Simulation summary

rev-vdW-DF2 run on the reaction SiH4* → SiH3* + H* on Mo(321) precovered with 10.8 F per nm², 1.11 nm² cell (remark: this method missed its lab check on clean surfaces' barriers; the saddle has no imaginary mode on a rigid slab; the layer rearranges into a higher form than its reference, and a lower one may exist) finished: transition-state energy relative to the gas-phase reactant = -0.65 eV
optB88-vdW//rev-vdW-DF2 run on RuCl2(CO)3* dissociation to RuCl(CO)3* + Cl* on Al/Ru(0001) with 13.8 Al atoms/nm², simulation cell of 1.02 nm² in the surface plane (remark: the same calculation in rev-vdW-DF2 missed its lab check on clean surfaces' barriers) finished: transition-state energy relative to the gas-phase reactant = -3.51 eV, ΔEa,app (covered − clean), with gas-phase reference states = 1.20 eV